{"compound": "ordered ZnS₀.₆Se₀.₄", "space_group": "R3m, #160", "system": "(112̄0) surface plane, thickness t = 5.7 Å", "method": "DFT-LDA", "surface formation energy [J/m²]": 0.59}
{"compound": "strontium sulfide", "system": "(001) film, around 12 Å in thickness", "method": "DFT (PBEsol)", "EA [eV]": 1.61}